Computed values

1. NbVN2 (space group Pmm2), neutral vanadium-on-Nb antisite defect, 32-atom supercell, referenced to the pure elements: PBE energy of formation 0.0 eV
2. InAlSb2 (space group R3m), neutral In vacancy defect (Vac_In), 28-atom supercell, referenced to the pure elements: PET-OMat-S (machine-learned potential) energy of formation 2.1 eV
3. Nb2CN (space group R-3m), neutral Nb vacancy defect (Vac_Nb), 28-atom supercell, referenced to the pure elements: PET-MAD-S 1.6 (machine-learned potential) energy of formation 2.4 eV
4. KI (space group Fm-3m), neutral O interstitial, 32-atom cell, K-rich: SevenNet-0 (machine-learned potential) energy of formation 0.2 eV
5. Y3Au2 (space group P4/mbm), neutral Y vacancy defect (Vac_Y) (14-fold site), gold-rich, 30 atoms/cell: MACE-MPA-0 (machine-learned potential) energy of formation 0.1 eV
6. HfSnO4 (space group Cmmm), neutral Sn vacancy defect (Vac_Sn), 24-atom supercell, referenced to the pure elements: MACE-MPA-0 (machine-learned potential) energy of formation 11.3 eV
7. GaAlNAs (space group P3m1), neutral H interstitial, 36-atom cell, from the pure elements: PET-MAD-S 1.6 (machine-learned potential) energy of formation 0.0 eV
8. CdHgSSe (space group R3m), neutral H in an interstitial position (H_i), 28-atom supercell, referenced to the pure elements: PET-MAD-S 1.6 (machine-learned potential) energy of formation 0.6 eV
9. Hf3TaSe7Te (space group P3m1), neutral Se vacancy (site 7 of 7), 36-atom cell, from the pure elements: SevenNet-l3i5 (machine-learned potential) (remark: doubtful: it includes the strain energy of another functional's geometry) energy of formation 2.9 eV
10. As2Se3, neutral Se vacancy (site 2 of 3) in a sheet, 30-atom cell, As-rich: LDA (remark: doubtful: it includes the strain energy of another functional's geometry) energy of formation 1.2 eV
11. PtPd5GeSi2 (space group P1), neutral Si vacancy defect (Vac_Si) (next to 8 Pd and 1 Pt), 27-atom supercell, referenced to the pure elements: r2SCAN+rVV10 (remark: doubtful: it includes the strain energy of another functional's geometry) energy of formation 2.9 eV
12. CoNi2B3 (space group Amm2), neutral B vacancy defect (Vac_B) (site 3 of 4), 36-atom supercell, referenced to the pure elements: r2SCAN (remark: doubtful: it includes the strain energy of another functional's geometry) energy of formation 0.5 eV
13. ScAuGe (space group P63mc), neutral Au-on-Sc antisite, 36-atom cell, from the pure elements: rev-vdW-DF2 (remark: doubtful: it includes the strain energy of another functional's geometry) energy of formation 3.0 eV
14. Cs2NaCl3 (space group P-3m1), neutral Cl vacancy defect (Vac_Cl) (3-fold site), 24-atom supercell, referenced to the pure elements: LDA (remark: doubtful: it includes the strain energy of another functional's geometry) energy of formation 4.5 eV
15. Ti3NbC2 (space group Imm2), neutral Nb vacancy, 24-atom cell, from the pure elements: r2SCAN energy of formation 4.3 eV
16. cubic spinel cadmium indium oxide, neutral In vacancy defect (Vac_In), 28-atom supercell, referenced to the pure elements: SevenNet-0+D3(BJ) (machine-learned potential) energy of formation 8.4 eV
17. Si2SnGe (space group Pmm2), neutral Ge-on-Sn antisite defect (Ge_Sn) (site 2 of 2), 24-atom supercell, referenced to the pure elements: LDA (remark: doubtful: it includes the strain energy of another functional's geometry) energy of formation -0.1 eV
18. Pb4SnS4Te (space group Cm), neutral S vacancy defect (Vac_S) (site 4 of 4), 30-atom supercell, referenced to the pure elements: PBE (remark: doubtful: it includes the strain energy of another functional's geometry) energy of formation 1.7 eV
19. indium monoantimonide-IV (space group Cmcm), neutral In vacancy defect (Vac_In) (site 1 of 2), indium-rich, 24 atoms/cell: PET-OMAD-S (machine-learned potential) energy of formation 0.8 eV
20. InCl (indium monochloride) (space group Cmcm), neutral In vacancy defect (Vac_In), indium-rich, 24 atoms/cell: PBEsol energy of formation 0.7 eV
21. TiTaSi4 (space group P21/m), neutral Ti vacancy defect (Vac_Ti), 24-atom supercell, referenced to the pure elements: PBEsol (remark: doubtful: it includes the strain energy of another functional's geometry) energy of formation 2.1 eV
22. β-anhydrous magnesium chloride (space group P-3m1), neutral interstitial Cl (Cl_i), biaxially strained by +1% in the (0001) plane, supercell of 72 atoms, magnesium-rich: LDA (remark: doubtful: it includes the strain energy of another functional's geometry) energy of formation 4.9 eV
23. GeSb2Se4 (space group R3m), neutral Sb-on-Ge antisite defect (Sb_Ge), 28-atom supercell, referenced to the pure elements: rev-vdW-DF2 energy of formation 0.3 eV
24. GeSi2N4 (space group Imma), neutral Si-on-N antisite defect (Si_N) (next to 1 Ge and 3 Si), 28-atom supercell, referenced to the pure elements: LDA (remark: doubtful: it includes the strain energy of another functional's geometry) energy of formation 8.3 eV
25. Zn5SSe4 (space group Cm), neutral Zn vacancy (site 5 of 5), 30-atom cell, from the pure elements: PBEsol+D3 energy of formation 2.9 eV
26. antiperovskite Na3OCl, neutral Na vacancy defect (Vac_Na), 35-atom supercell, referenced to the pure elements: PBEsol energy of formation 2.7 eV
27. GaAl2N3 (space group R3), neutral N vacancy defect (Vac_N) (site 1 of 4), 48-atom supercell, referenced to the pure elements: PET-OMat-S (machine-learned potential) energy of formation 4.6 eV
28. LaBC (space group I4mm), neutral C vacancy defect (Vac_C), 24-atom supercell, referenced to the pure elements: r2SCAN energy of formation 1.2 eV
29. B6P (boron subphosphide) (space group R-3m), neutral B-on-P antisite defect (B_P), phosphorus-rich, 28 atoms/cell: PBEsol energy of formation 4.5 eV
30. tetragonal γ-lithium aluminium oxide, neutral interstitial O (O_i), 32-atom supercell, referenced to the pure elements: PBEsol energy of formation 1.5 eV
31. In4Sb3As (space group P-43m), neutral As vacancy defect (Vac_As), 32-atom supercell, referenced to the pure elements: PBE energy of formation 2.2 eV
32. SnOS (space group P213), neutral S vacancy defect (Vac_S), 24-atom supercell, referenced to the pure elements: PBEsol energy of formation 1.2 eV